Simulation summary

crystal & symmetry & system & method & result \\
\hline
Zn6SSe5 & Cm & - & GLLB-SC & orientationally averaged effective hole mass (harmonic average) 0.293 m_0 \\
MgSnSe2 & Pm & - & SevenNet-l3i5 (machine-learned potential) & volume per atom 29.8 Å^3/atom \\
TiCrCoNiSb$_2$ & #160 & 1/1 superlattice & PBE & enthalpy of formation -0.25 eV per atom \\
BiSbSe3 & - & sheet, two layers, parallel, Se over Sb & rev-vdW-DF2 & computed bandgap energy 0.44 eV \\
ordered Ru$_2$ZnSn$_{0.5}$Ge$_{0.5}$ & #123 & 2/2 superlattice & r²SCAN & enthalpy of formation -0.04 eV per atom \\
Mn-Fe-Ni-Co compound MnFe$_3$Ni$_3$Co & #25 & 2/2 superlattice & MEAM (force field) & volume per atom 11.5 Å^3/atom \\
ordered Hf$_{0.25}$Zr$_{0.75}$C & #65 & - & r²SCAN & enthalpy of formation -1.10 eV per atom \\
SnS2 & - & sheet, two layers, parallel, S over S & r2SCAN+D3(BJ) & binding energy per unit area between the two layers 0.164 J m-2 \\
SrBaZr2O6 & P4/mmm & - & r²SCAN & computed bandgap energy 3.79 eV \\
HfSTe & - & two-dimensional crystal, bilayer, 180° twist, Te on top of S & LDA & electronic DOS in a window of about ±0.2 eV centered on the Fermi energy 0.236 states/eV per atom \\
HfZrNbNiSi$_4$ & #6 & 1/1 superlattice & PET-OMat-S (machine-learned potential) & volume per atom 15.7 Å^3/atom \\
Al-In-Mn-Ni compound AlInMnNi & #99 & 1/1 superlattice & r²SCAN & total magnetic moment per atom 0.78 μB per atom \\
ordered AlP$_{0.5}$As$_{0.5}$ & #115 & - & PET-OMat-S (machine-learned potential) & volume per atom 22.2 Å^3/atom \\
Na-Zn-Sn compound Na$_6$ZnSn$_2$ & #12 & - & PBE & enthalpy of formation -0.17 eV per atom \\
ordered Zr$_2$CSe$_{0.5}$S$_{0.5}$ & #187 & 1/1 superlattice & LDA & volume per atom 15.2 Å^3/atom \\
PbSnTeSe & #123 & - & PET-OMat-S (machine-learned potential) & volume per atom 31.6 Å^3/atom \\